With r2SCAN+D3(BJ), we obtain for AuAlS₂ (space group I4̄2d, no. 122) a computed bandgap of 1.29 eV. Experiment gives LiTaO3 (R3c) a band gap of 4.7 eV. Calculations on cubic perovskite LiTaO₃ with HSE06 yield a computed bandgap of 3.83 eV. Calculations on ZrReSn₂S₈ (space group C2/m, no. 12) with HSEsol+SOC yield a computed bandgap of 0.00 eV. In experiments on unstrained SiC (2H, P63mc), the band gap is 3.3 eV. With DD-RSH-CAM, we obtain for 2H-SiC (space group P6₃mc, no. 186) (+6.75% shear, axes [112̄0] and [11̄00]) a computed bandgap of 2.94 eV. With HSE06, we obtain for BaSbBiO₆ (space group P312, no. 149) a computed bandgap of 3.48 eV. With HSE06, we obtain for Ti₃NbPdPt (space group I4/mmm, no. 139) a computed bandgap of 0.00 eV. With HSE06, we obtain for SrCd₂O₃ (space group Immm, no. 71) (cell parameters taken from SrZn₂O₃) a computed bandgap of 1.44 eV. Calculations on hexagonal Sc3In (space group P63/mmc) with HISS yield a computed bandgap of 0.00 eV. With HSE06, we obtain for CaZrBi₂ (space group R3̄m, no. 166) a computed bandgap of 0.00 eV. Calculations on PbBi₂SnO₆ (space group R3, no. 146) with r2SCAN+rVV10 yield a computed bandgap of 2.49 eV. With HSE06, we obtain for TaPt2 (space group Immm) (+2.4% shear strain between [100] and [010]) a computed bandgap of 0.00 eV. With HISS, we obtain for Ca₄PSbBr₂ (space group P2/m, no. 10) (cell parameters taken from Ca₄PAsBr₂) a computed bandgap of 1.56 eV. Calculations on Li₁₂SbAs₃ (space group Pm3̄m, no. 221) with HSE06 yield a computed bandgap of 1.56 eV. Calculations on LaIrH₆ (space group R3̄m, no. 166) (under biaxial strain of -2.4% in the (112̄0) plane) with r2SCAN+D3(BJ) yield a computed bandgap of 2.76 eV. In the lab, MgO (cubic, Fm-3m) shows a band gap of 7.5 eV. Calculations on MgO (space group Pm3̄n, no. 223) with HSE06 yield a computed bandgap of 4.47 eV. With HSE06, we obtain for CaTiN₂ (space group R3̄m, no. 166) a computed bandgap of 0.86 eV.